Computed values

Task: estimate the RPBE result for Cu5Ni5Ce2(011) in Pmmm (slab: large).
Answer: RPBE-calculated carbon adsorption energy ΔE_C* 1.61 eV, RPBE-calculated oxygen adsorption energy ΔE_O* -2.29 eV and RPBE adsorption energy difference E_ads(C) − E_ads(O) 3.905 eV

Task: estimate the r²SCAN result for TiNF in Pmmn.
Answer: minimum energy spacing between the highest and second-highest valence bands near the band edge 1.30 eV, m_h* along the lightest direction 0.18 mₑ, magnitude of the exchange splitting of the valence band edge 0.00 eV and splitting between the top two valence bands at the VBM 1.38 eV

Task: estimate the r²SCAN result for Al2Sr3O6 in R-3c.
Answer: net spin moment 0.00 μB/atom

Q: What does r2SCAN+rVV10 give for CuC6O2NH4 in P21/c?
A: The self-trapping energy of the hole polaron is 0.217 eV and the separation between the STH level and the top of the valence band is 0.63 eV.